Calculated properties

HSE06 hybrid DFT run on monoclinic Cd₃Hg₃Se₂Te₄ (Cm) finished: theoretical smallest direct gap = 0.620 eV